Simulation summary

Mg3S2Se in Immm | DFT-r2SCAN | theoretical band gap: 2.97 eV
Cu2Rh4Sc2B in I4/mmm | DFT-PBEsol | theoretical band gap: 0.00 eV
Sn3Zn2O8 in C2/m | DFT-HSE06 | theoretical band gap: 3.28 eV
ordered GaSb0.75P0.25 in P-43m | TASK | theoretical band gap: 0.65 eV
V6N in P-31m | DFT-r2SCAN | theoretical band gap: 0.00 eV
WTaN2 in Cmc21 | AM05 | theoretical band gap: 0.00 eV
NiSrSeO6 in P312 | revTPSS | theoretical band gap: 1.29 eV
NiAlF6 in R-3 | DFT-PBEsol | theoretical band gap: 0.00 eV
hexagonal Ga2S3, +2% (11-20) biaxial strain | DFT-PBEsol | theoretical band gap: 1.64 eV [measured: unstrained Ga2S3 (Cc): band gap = 3.4 eV]
RhLiRbCsBr6 in P3m1, +3% (11-20) biaxial strain | DFT-HSE06 | theoretical band gap: 2.88 eV
Ga3Zn3Te2SeI3 in P31m | r²SCAN+D3(BJ) | theoretical band gap: 1.52 eV
NaK2RbI4 in P2/m | rSCAN | theoretical band gap: 4.24 eV